Simulation summary

With r2SCAN, we obtain for the C-P pair (C_O–P_Si) in alpha-quartz silica (lowest-energy configuration for each charge state) (remark: not checked against measurements) a relaxation volume of the defect with charge 0 of 1.3 Å^3.

With HSE06, we obtain for the Al-C pair (Al_Si–C_Si) in beta-silicon nitride (P6_3/m) (lowest-energy configuration for each charge state) (remark: not checked against measurements) a relaxation volume in charge state -1 with the Fermi level at the valence band maximum of -6.6 Å^3, an Ω_rel for q = -1 with EF at the conduction-band minimum of -8.8 Å^3, a slope of defect formation energy vs. (001) biaxial tensile strain, charge state -1, Fermi level at VBM of 179 meV/%, a rate of change of the formation energy with uniaxial-stress tensile strain along [100], q = -1, Fermi energy at the valence band edge, lowest value over orientations of 40 meV/% and an upper limit over orientations of the formation energy vs. tensile strain slope, uniaxial stress along [100], charge -1, Fermi energy at the valence band edge of 69 meV/%.

Calculations on the Mo-O pair (Mo_In–O_i) in cubic indium oxide (lowest-energy configuration for each charge state) with r2SCAN (remark: not checked against measurements) yield a relaxation volume of the defect with charge 0 of 1.8 Å^3.

With r2SCAN, we obtain for Au on Zn's site in zinc-blende ZnS (F-43m) (in its lowest form at each charge) (remark: not checked against measurements) a relaxation volume of the defect with charge 0 of 5.5 Å^3, a (dE_f/dε_∥)_min over orientations, (001) biaxial strain, tension positive, q = 0 of -76 meV/%, a largest (most positive or least negative) strain derivative of the formation energy among defect orientations, (001) biaxial tension, q = 0 of 5 meV/%, a dE_f/dε for uniaxial stress ∥ [110] (ε > 0 in tension, q = 0, min. over orientations) of -49 meV/% and a strain derivative of the defect formation energy for uniaxial stress along [110] (tensile strain positive), charge state 0, maximum over defect orientations of 3 meV/%.

Calculations on Pt on Ga's site in zinc-blende GaAs (F-43m) (in its lowest form at each charge) with DD-r2SCAN (remark: the spin is unsure) yield a relaxation volume in charge state -1 with the Fermi level at the valence band maximum of -0.2 Å^3, an Ω_rel for q = -1 with EF at the conduction-band minimum of -18.3 Å^3, a (dE_f/dε_∥)_min over orientations, (001) biaxial strain, tension positive, q = -1, EF = E_VBM of -39 meV/%, a biaxial strain coefficient of the defect formation energy ((001) plane, tensile positive), highest value over all orientations, charge state -1, Fermi energy at the valence-band edge of 21 meV/%, a rate of change of the formation energy with uniaxial-stress tensile strain along [110], q = -1, Fermi energy at the valence band edge, lowest value over orientations of -58 meV/% and an upper limit over orientations of the formation energy vs. tensile strain slope, uniaxial stress along [110], charge -1, Fermi energy at the valence band edge of 20 meV/%.

Calculations on the Hf-vacancy pair (Hf_Al–V_Al) in alpha-alumina (lowest-energy configuration for each charge state) with r2SCAN (remark: not checked against measurements) yield a relaxation volume in charge state -2 with the Fermi level at the valence band maximum of 13.6 Å^3, an Ω_rel for q = -2 with EF at the conduction-band minimum of -2.3 Å^3, a slope of defect formation energy vs. (001) biaxial tensile strain, charge state -2, Fermi level at VBM of -389 meV/%, a rate of change of the formation energy with uniaxial-stress tensile strain along [100], q = -2, Fermi energy at the valence band edge, lowest value over orientations of -166 meV/% and an upper limit over orientations of the formation energy vs. tensile strain slope, uniaxial stress along [100], charge -2, Fermi energy at the valence band edge of -87 meV/%.

With DD-r2SCAN, we obtain for a vacancy on the Ga sublattice (V_Ga) in gallium antimonide (lowest-energy configuration for each charge state) (remark: the spin is unsure; not checked against measurements) a relaxation volume in charge state -1 with the Fermi level at the valence band maximum of -21.6 Å^3, an Ω_rel for q = -1 with EF at the conduction-band minimum of -44.8 Å^3, a slope of defect formation energy vs. (001) biaxial tensile strain, charge state -1, Fermi level at VBM of 85 meV/%, a rate of change of the formation energy with uniaxial-stress tensile strain along [110], q = -1, Fermi energy at the valence band edge, lowest value over orientations of 18 meV/% and an upper limit over orientations of the formation energy vs. tensile strain slope, uniaxial stress along [110], charge -1, Fermi energy at the valence band edge of 65 meV/%.

Calculations on the Na-Sc pair (Na_Mg–Sc_Mg) in magnesium oxide (lowest-energy configuration for each charge state) with HSE06 (remark: not checked against measurements) yield a relaxation volume of the defect with charge 0 of 8.4 Å^3, a (dE_f/dε_∥)_min over orientations, (001) biaxial strain, tension positive, q = 0 of -122 meV/%, a largest (most positive or least negative) strain derivative of the formation energy among defect orientations, (001) biaxial tension, q = 0 of -112 meV/%, a dE_f/dε for uniaxial stress ∥ [110] (ε > 0 in tension, q = 0, min. over orientations) of -58 meV/% and a strain derivative of the defect formation energy for uniaxial stress along [110] (tensile strain positive), charge state 0, maximum over defect orientations of -53 meV/%.

Calculations on S on P's site next to a vacancy of In in zinc-blende InP (F-43m) (in its lowest form at each charge) with HSE06 (remark: the spin is unsure) yield a relaxation volume of the defect with charge 0 of -5.8 Å^3, a (dE_f/dε_∥)_min over orientations, (001) biaxial strain, tension positive, q = 0 of 10 meV/%, a largest (most positive or least negative) strain derivative of the formation energy among defect orientations, (001) biaxial tension, q = 0 of 30 meV/%, a dE_f/dε for uniaxial stress ∥ [110] (ε > 0 in tension, q = 0, min. over orientations) of -13 meV/% and a strain derivative of the defect formation energy for uniaxial stress along [110] (tensile strain positive), charge state 0, maximum over defect orientations of 29 meV/%.

Calculations on the Al-Zr pair (Al_Sc–Zr_Sc) in cubic scandium oxide (lowest-energy configuration for each charge state) with DD-r2SCAN (remark: not checked against measurements) yield a relaxation volume in charge state -1 with the Fermi level at the valence band maximum of -2.6 Å^3, an Ω_rel for q = -1 with EF at the conduction-band minimum of -3.9 Å^3, a (dE_f/dε_∥)_min over orientations, (001) biaxial strain, tension positive, q = -1, EF = E_VBM of 27 meV/%, a biaxial strain coefficient of the defect formation energy ((001) plane, tensile positive), highest value over all orientations, charge state -1, Fermi energy at the valence-band edge of 44 meV/%, a rate of change of the formation energy with uniaxial-stress tensile strain along [110], q = -1, Fermi energy at the valence band edge, lowest value over orientations of -15 meV/% and an upper limit over orientations of the formation energy vs. tensile strain slope, uniaxial stress along [110], charge -1, Fermi energy at the valence band edge of 35 meV/%.

With DD-r2SCAN, we obtain for the Ga-F pair (Ga_Si–F_i) in 4H-silicon carbide (P6_3mc) (lowest-energy configuration for each charge state) (remark: the pair may not be bound; not checked against measurements) a relaxation volume in charge state -2 with the Fermi level at the valence band maximum of 13.5 Å^3, an Ω_rel for q = -2 with EF at the conduction-band minimum of 12.5 Å^3, a slope of defect formation energy vs. (001) biaxial tensile strain, charge state -2, Fermi level at VBM of -294 meV/%, a rate of change of the formation energy with uniaxial-stress tensile strain along [100], q = -2, Fermi energy at the valence band edge, lowest value over orientations of -127 meV/% and an upper limit over orientations of the formation energy vs. tensile strain slope, uniaxial stress along [100], charge -2, Fermi energy at the valence band edge of -112 meV/%.

With HSE06, we obtain for a Fe-on-Ge substitution (Fe_Ge) in rutile germanium dioxide (lowest-energy configuration for each charge state) (remark: not checked against measurements) a relaxation volume in charge state -1 with the Fermi level at the valence band maximum of 4.9 Å^3 and an Ω_rel for q = -1 with EF at the conduction-band minimum of -3.5 Å^3.

With r2SCAN, we obtain for the S interstitial (S_i) in boron nitride (F-43m) (in the most stable geometry along its diffusion pathway) (remark: a rival form or path lies close; not checked against measurements) a relaxation volume in charge state +2 with the Fermi level at the valence band maximum of 20.3 Å^3 and an Ω_rel for q = +2 with EF at the conduction-band minimum of 21.4 Å^3.

Calculations on Au on Si's site next to N on Si's site in diamond cubic Si (Fd-3m) (in its lowest form at each charge) with DD-r2SCAN (remark: the spin is unsure) yield a relaxation volume of the defect with charge 0 of -17.8 Å^3, a strain derivative of the formation energy in charge state 0 under tensile biaxial strain in the (001) plane of 139 meV/%, a dE_f/dε for uniaxial stress ∥ [110] (ε > 0 in tension, q = 0, min. over orientations) of 15 meV/% and a strain derivative of the defect formation energy for uniaxial stress along [110] (tensile strain positive), charge state 0, maximum over defect orientations of 115 meV/%.

With r2SCAN, we obtain for the F-vacancy pair (F_i–V_Cu) in Al1 Cu1 (C2/m) (Cu(4i) vacancy, first neighbor Al at 2.38 Å, β = 125°) a ΔV_rel, 240-site supercell of 3.1 Å^3, a distance from the point-defect atom to the closest aluminum atom of 1.80 angstrom, an offset of the F atom from the centre of the vacant lattice site of 1.56 angstrom and a Bader charge of the F defect atom of -1.05 e.

Calculations on a Ni-on-Zn substitution (Ni_Zn) in zinc telluride (lowest-energy configuration for each charge state) with HSE06 (remark: not checked against measurements) yield a relaxation volume in charge state -1 with the Fermi level at the valence band maximum of -8.2 Å^3, an Ω_rel for q = -1 with EF at the conduction-band minimum of -25.7 Å^3, a slope of defect formation energy vs. (001) biaxial tensile strain, charge state -1, Fermi level at VBM of 23 meV/%, a rate of change of the formation energy with uniaxial-stress tensile strain along [110], q = -1, Fermi energy at the valence band edge, lowest value over orientations of 6 meV/% and an upper limit over orientations of the formation energy vs. tensile strain slope, uniaxial stress along [110], charge -1, Fermi energy at the valence band edge of 17 meV/%.